[PBEsol] NiPd₃Ti₄ in Cm, No. 8: mean bond length at the Ni site for 11-fold coordination = 2.707 Å, mean bond length at the Pd site for 11-fold coordination = 2.720 Å